At the PBE+D3(BJ) level, the (010) InGaAlSb₃ surface (Imm2) (8.9 Å film) (remark: doubtful: it includes the strain energy of another functional's geometry) shows a surface formation energy of 0.63 J/m2.
At the LAK level, LaScTa₂O₈ (C222) (remark: doubtful) shows a harmonic average of the effective mass of holes over crystal directions of 2.101 m0.
At the PBE0@PBE level, C on the N site (site 1 of 8) in Si₅GeN₈ (Pm) (1 in 16) shows a calculated energy gap between occupied and unoccupied states of 2.405 eV, a net magnetic moment of the simulation cell (spin only) of 1 μ_B and a maximum local spin moment of 0.232 μ_B.
According to r2SCAN, the (101) tetragonal thallium indium telluride surface (10.9 Å film) has a mean distance to the closest neighbouring atom of 2.911 Å, a distance between the top and bottom atomic planes of the slab of 9.496 Å and a minimum interatomic distance of 2.649 Å.
At the MS2 level, neutral antisite Ta on the Hf sublattice in HfTa₂C₃ (P-3m1) (48-atom cell) shows a mean density of states in a window of roughly ±0.4 eV centred on E_F of 0.261 states/eV per atom.
At the PBE level, the (010) In₂AlN₃ surface (Imm2) (15.2 Å film) shows a VBM depth below vacuum of 5.09 eV.
According to PBEsol+D3, Al on the Zn site in BeZnO₂ (P3m1) (1 in 9) (remark: doubtful: it includes the strain energy of another functional's geometry) has an energy of substitution of -1.90 eV.
At the PBEsol level, the (110) surface of TiNiSi (F-43m) (9.8 Å film) shows a VBM depth below vacuum of 4.16 eV.